hexagonal MgAgY in P63/mmc by vdW-DF-cx → density of states N(E) averaged over approximately E_F ± 0.4 eV 0.798 states/eV per atom
tetragonal BiLiTe2 in I41/amd by r2SCAN → crystal density 6.497 g/cc, mean nearest-neighbour distance 3.101 Å, a-axis length 6.202 Å, c lattice constant 12.52 Å, average distance between Li and its 6 nearest neighbours 3.111 Å
triclinic CuCoP4 in P-1 by LDA → density of states N(E) averaged over approximately E_F ± 0.4 eV 0.203 states/eV per atom
HfTiN2 in P-6m2 by SCAN → calculated energy band gap 0.00 eV
tungsten disulfide, free-standing 2D crystal, bilayer, 0° twist, S atop W by RPBE (remark: doubtful) → conduction band minimum below the vacuum level 3.77 eV
trigonal ordered Sn0.5Ge0.5S1.5Se0.5 in P3m1, 2/2 superlattice by PBE+D3(BJ) → mean atomic volume 21.7 Å^3/atom
PdRuCo8 in P2/c, 2 + 2 superlattice by r2SCAN → density of states N(E) averaged over approximately E_F ± 0.4 eV 0.836 states/eV per atom, spin polarization P close to the Fermi level -60.20 %, highest spin magnetic moment among all atomic sites 2.025 μB
orthorhombic ScLuLa6 in Pmm2, 2/2 superlattice by MACE-MPA-0 (machine-learned potential) → formation energy 0.05 eV/atom
orthorhombic InYAg2Te4 in P2221, 2/2 superlattice by PBE → mean atomic volume 37.0 Å^3/atom
WMoSe4 in P-6m2 by LDA → formation energy -0.67 eV/atom
orthorhombic NbTaCN in Pmma, 1/1 superlattice by PBE → formation energy -0.85 eV/atom
monoclinic ordered Na2Si0.5Ge0.5O3 in Cm, 2/2 superlattice by PBE+D3 → formation energy -2.17 eV/atom
trigonal SnMgAg2Y2 in P3m1, 2/2 superlattice by AM05 → density of states N(E) averaged over approximately E_F ± 0.4 eV 0.732 states/eV per atom
platinum diselenide, free-standing 2D crystal, bilayer, 0° twist, Se atop Pt by WC → calculated energy band gap 0.61 eV
tetragonal AlB2P2As in I-4m2 by PBEsol → formation energy -0.17 eV/atom
monoclinic NiPtPdTiSi4 in Pm, 1/1 superlattice by PBE → mean atomic volume 14.8 Å^3/atom